| Crystal | Method | Remark | 0 K thermochemical threshold energy [eV] |
|---|---|---|---|
| ion-pair production in the gas phase (e + GeCl(OH)2 → GeCl(OH)⁺ + OH⁻ + e) | B2GP-PLYP-D3(BJ)//ωB97X-D3(BJ) | not checked against measurements | 10.30 |
| GeBr2 + Br⁺ + 2e⁻ channel in the electron ionization of gas-phase GeBr3 | PBE0-D3(BJ)//ωB97X-D3(BJ) | not checked against measurements | 13.36 |